Computed values

clean Ru(0001) surface, reaction Hf(MeCp)2Me(OMe) → C14H19HfO* + H* (by C-H scission; Hf(MeCp)2Me(OMe) = methoxo(methyl)bis(methylcyclopentadienyl)hafnium) at a full inhibitor layer of butanethiol (bound by BuSH → C4H9S* + ½ H2; 5.7 per nm²), less one molecule per cell,, 1.57 nm² surface unit cell, gas-phase pressure of 10 Pa by transition-state theory on r2SCAN+rVV10 (remark: not checked against measurements; an unconfirmed saddle; with estimated vibrations) → Arrhenius activation energy for reaction from the adsorbed state (250 °C) 1.73 eV, log10 of the frequency factor for reaction of the adsorbed molecule in s⁻¹ at 250 °C 10.5, log10[k(250 °C)/s⁻¹] for the adsorbed precursor state reacting -6.1, log10 of the reverse rate constant in s⁻¹ at 250 °C 7.8, log10 of the reactive sticking probability at 250 °C -18.5
the gas-phase reaction Sc(N(CH3)2)3 → Sc(N(CH3)2)2 + N(CH3)2 by a collision-limit estimate on PBE0-D3(BJ) with Lindemann falloff (remark: not checked against measurements) → log₁₀ k_ub (s⁻¹), upper bound at T = 300 °C and p(N₂) = 100 Pa -11.6
Si adatom on Ta₂Si(211) (CuAl₂ prototype, Si-terminated), top atoms rearranged into the most stable geometry found in the bulk-terminated surface cell by r2SCAN (remark: not checked against measurements; this form of the face wouldn't be stable in equilibrium) → ν_0 along [1̄11] from the Vineyard formula 8.7 THz, modulus of the imaginary normal-mode frequency at the saddle-point configuration, jump along [1̄11] 4.1 THz
reaction Ta((CH3)3CN)(NH2)* → Ta((CH3)3CN)* + NH2* on N-terminated ε-TaN(10-11) by rev-vdW-DF2 (remark: this method puts whole depositions too far uphill) → ΔE_rxn (species adsorbed separately) 0.18 eV
ligand-exchange intermediate for CuI(g) + AlH₃(g) → CuH(g) + AlH₂I(g), S = 0, new bonds formed and old bonds not yet broken by PBE0-D3(BJ)//ωB97X-D3(BJ) (remark: not checked against measurements) → relative enthalpy ΔH at 298 K (isolated reactants taken as zero) -166.2 kJ/mol
a-InGaO (In:Ga = 1:5), O atom (neighbours Ga at 1.85 Å (which has 4 O), Ga at 1.90 Å (4 O), Ga at 1.96 Å (5 O); 2.46 Å from the defect) at an O vacancy holding two H (charge +1; as two H on metals; the missing O was bonded to 1 In and 3 Ga; nearest metals Ga at 2.1 Å, Ga at 2.3 Å, In at 2.3 Å, Ga at 2.9 Å and In at 3.6 Å) by LAK on r2SCAN geometries (remark: a learned potential made the glass; the structure isn't a minimum in HSE06; this form is never the stable one in HSE06) → oxygen-17 isotropic hyperfine coupling (HFC) -26.9 MHz, principal ¹⁷O HFCC (smallest in magnitude) -12.9 MHz, ¹⁷O hyperfine coupling A_yy (intermediate-magnitude principal value) -13.5 MHz, principal value of A(¹⁷O) with the largest magnitude -54.3 MHz
a-SiO₂ with an OH site density of 4.1 sites/nm², reaction O-H* + MoF6 → O-MoF5* + HF at a full inhibitor layer of butylphosphonic acid (bound by BuPO3H2 + OH* → PC4H10O3* + H2O; 3.4 per nm²), lateral cell area: 1.45 nm² by r2SCAN+rVV10 (remark: not checked against measurements; one patch of a glass that a learned potential made; the slab has a lower form) → TS energy relative to separated reactants 1.75 eV, surface reaction barrier starting from the adsorbed state 2.73 eV, reaction energy from the separated reactants to the adsorbed products 1.19 eV, reaction energy to the fully separated products, referenced to the separated reactants 1.24 eV
gas-phase reaction Si(CH3)3(N(CH3)2) + cyclo[CH2SiH2CH2SiH2] → Si(CH3)3(CH2SiH2CH2SiH2N(CH3)2), second reactant: a molecular model of a carbosilane ring of two Si; surface modeled: a low-k organosilicate by transition-state theory with Eckart tunneling on ωB97M-V//ωB97X-D3(BJ) (remark: not checked against measurements) → decadic logarithm of the reaction rate constant in cm³ per molecule per second at 100 °C in the high-pressure limit -36.1, decadic logarithm of the reaction rate constant in cm³ per molecule per second at 200 °C in the high-pressure limit -32.0, decadic logarithm of the reaction rate constant in cm³ per molecule per second at 300 °C in the high-pressure limit -29.4, decadic logarithm of the reaction rate constant in cm³ per molecule per second at 400 °C in the high-pressure limit -27.4
interstitial oxygen in an a-Ta₂O₅ stack contacted on both sides by TiN(001) electrodes, 1.9 Å from the outermost electrode layer at interface 2, areal density 8.6×10¹³ cm⁻² by r2SCAN (remark: one site in one model) → defect-induced gain in Bader electrons of the electrode -0.72, shortest bond length of the O atom, to Ti 1.96 Å, charge state of the O atom by Bader charge partitioning -1.21 e
Zn(C₂H₅)₂_ads + IrF₆_ads → Zn(C₂H₅)₂F_ads + IrF₅_ads over Ir(111) by rev-vdW-DF2 (remark: this method missed its lab check; the path may rise further; only an estimate, as no saddle converged; a reactant or product has no intact minimum) → energy barrier measured from the isolated adsorbed reactants 0.55 eV
a-InZnO (In:Zn = 1:3), Zn atom (bonded to 4 O; 3.08 Å from the defect) at an O vacancy holding one H (charge +1; as H on metal; the missing O was bonded to 3 In and 1 Zn; nearest metals Zn at 2.0 Å, In at 2.1 Å, In at 2.2 Å, In at 2.7 Å and Zn at 2.8 Å) by LAK on r2SCAN geometries (remark: such values missed their lab check; a learned potential made the glass; the sign means little, as η is near 1) → C_Q(⁶⁷Zn) 14.6 MHz
a-InGaZnO₄ (cooling rate 3 K/ps), Zn atom (bonded to 5 O; 3.16 Å from the defect) at an O vacancy holding one H (charge +1; as H on metal; the missing O was bonded to 1 In, 1 Ga and 1 Zn; nearest metals In at 1.7 Å, Ga at 2.1 Å, Zn at 2.2 Å, Zn at 2.8 Å and Ga at 3.0 Å) by r2SCAN (remark: not checked against measurements; a learned potential made the glass; without the cell's charged background, about 0.2 eV higher per unit of positive charge; with the core hole its sign may differ) → initial-state ΔBE(Zn 1s) vs. the Zn mean in the defect-free film 0.05 eV, ΔE_B(Zn 1s, initial state) with respect to the same site in the defect-free cell 0.15 eV
wurtzite AlN in P63mc, Cl on N's site, charge -1, spin 1/2, about Cs symmetry, nucleus: Al with 4 N at 1.92 to 2.03 Å, 2.69 Å from the atom with the most spin by DD-PBE0 on HSE06 geometries → spin density integrated over the atom's Voronoi cell -0.007 electrons
hafnium-doped wurtzite Al₀.₇₅Sc₀.₂₅N (6.25% of the cation sites) with 2.08% compensating cation vacancies, (0001) layer biaxially strained by -1%, one Al₃₂Sc₁₂Hf₃N₄₈ quasirandom cell, no configurational averaging by r2SCAN+rVV10 → mean in-plane Born effective charge of Al (plane normal to c) 2.64 e, average Born effective charge of Al, ∥ c 2.74 e, mean in-plane Born effective charge of Sc (plane normal to c) 3.01 e, average Born effective charge of Sc, ∥ c 3.33 e, mean in-plane Born effective charge of Hf (plane normal to c) 3.65 e, average Born effective charge of Hf, ∥ c 4.52 e
Si-substituted ZrO₂ in the antipolar orthorhombic Pbca structure (3.12% of cation sites) with uncompensated vacancies on 3.12% of the O sublattice, σ = 0, single SQS configuration, Zr₃₁SiO₆₂ by HSE06 on r2SCAN+rVV10 geometries (remark: not checked against measurements) → calculated bandgap (counting any defect levels) 1.9 eV
diffusion of the Cu vacancy along the (211) twin boundary in θ-CuAl2 by r2SCAN (remark: not checked against measurements) → ΔE_seg (reference: same defect in bulk CuAl₂, negative = segregation favored) -0.34 eV